Calculated properties

formula  method  remark  E(+1/0) - E<sub>VBM</sub> [eV]  E<sub>CBM</sub> - E(+1/0) [eV]  position of the +1/0 defect transition level relative to E<sub>vac</sub> [eV]
Ni_ad on free-standing ML 2H-WSe<sub>2</sub> at 4% tensile biaxial strain  r2SCAN+rVV10 + SOC  the same atoms are lower as another defect; such values missed their lab check  -0.25  1.21  -5.51